Compound, Space group, Case, Theory, Remark, Result
tetragonal rutile tin(IV) oxide, -, "palladium replacing tin, N↑ − N↓ equivalent to 0 μB at q = 0 and 1 μB at q = -1", DD-r2SCAN, -, mass-weighted lattice relaxation ΔQ between the 0 and -1 charge states 1.66 amu^½ Å; largest shift in atomic position between the relaxed 0 and -1 charge states 0.19 Å
zincblende gallium monophosphide, F-43m, "iridium replacing gallium, N↑ − N↓ equivalent to 1 μB at q = +1 and 0 μB at q = 0", DFT-r2SCAN, the spin is unsure, mass-weighted lattice relaxation ΔQ between the +1 and 0 charge states 3.60 amu^½ Å; largest shift in atomic position between the relaxed +1 and 0 charge states 0.16 Å
InGaZnO4 (indium gallium zinc oxide), P2/m, "complex formed by a missing indium atom and magnesium replacing zinc, cation-ordered structure, In site coordinated by 6 O, average distance 2.19 Å, total magnetic moment 1 μB for q = -2 and 0 μB for q = -3", DFT-HSE06, the same atoms are lower as another defect; the pair isn't bound at some charges, mass-weighted lattice relaxation ΔQ between the -2 and -3 charge states 2.91 amu^½ Å; largest shift in atomic position between the relaxed -2 and -3 charge states 0.16 Å
an O vacancy near the interface of amorphous Al2O3 on bixbyite In2O3(001), -, "5.1 Å into the amorphous Al2O3 from interface 2, at a site bonded to 3 Al", DFT-HSE06, one site in one model; one charge is only metastable; a nearby site is lower; a lower state of another sort isn't counted; the defect moves or rebonds away from this site; a lower structure may be missing; this method missed its lab check; includes rebonding, "1D configuration coordinate offset ΔQ, charge states +2/0 12.9 amu^½ Å"